First-principles data

Task: estimate the r²SCAN result for tetragonal Rh$_2$MgAs [P4/mmm].
Answer: V$_{zz}$ at the As nucleus -3.27 ×10²¹ V/m², (V$_{xx}$ − V$_{yy}$)/V$_{zz}$ at the As site 0.00, As NQCC (absolute value) 24.6 MHz and highest nuclear quadrupole resonance frequency of arsenic 12.3 MHz

Q: What does r²SCAN give for cubic La$_3$CaN$_4$ [Pm$\bar{3}$m]?
A: The V$_{zz}$ at the Ca nucleus is 0.00 ×10²¹ V/m², the V$_{zz}$ at the La nucleus is -2.66 ×10²¹ V/m², the (V$_{xx}$ − V$_{yy}$)/V$_{zz}$ at the La site is 0.00, the La NQCC (absolute value) is 13.3 MHz and the highest nuclear quadrupole resonance frequency of lanthanum is 2.84 MHz.

Task: estimate the r²SCAN result for orthorhombic In$_2$Rh$_2$Ba$_3$ [Pbcm].
Answer: V$_{zz}$ at the Rh nucleus 7.04 ×10²¹ V/m² and (V$_{xx}$ − V$_{yy}$)/V$_{zz}$ at the Rh site 0.81

Task: estimate the r2SCAN+rVV10 result for orthorhombic Cu$_2$Bi$_5$Rb$_3$S$_{10}$ [Pnnm].
Answer: V$_{zz}$ at the Cu nucleus 6.50 ×10²¹ V/m², (V$_{xx}$ − V$_{yy}$)/V$_{zz}$ at the Cu site 0.10, Cu NQCC (absolute value) 34.6 MHz and highest nuclear quadrupole resonance frequency of copper 17.3 MHz